First-principles data

hybrid DFT (HSE06) gives N on O's site with added H near the interface of amorphous Al2O3 on β-Ga2O3(-201) (3.3 Å into the β-Ga2O3 from interface 1) (remark: one site in one model; the passivant doesn't stay bonded at the defect; this method missed its lab check) a charge transition level (CTL) +3/+2 with the β-Ga2O3 VBM set to zero of 1.24 eV and a charge transition level (CTL) +3/0 with the β-Ga2O3 VBM set to zero of 1.24 eV.